Simulation summary

crystal	symmetry	functional	result
Cu1 Pd1 Zr1	#107	PBEsol	formation enthalpy -0.51 eV atom⁻¹
Rb1 Te1	#55	LDA	computed bandgap energy 0.85 eV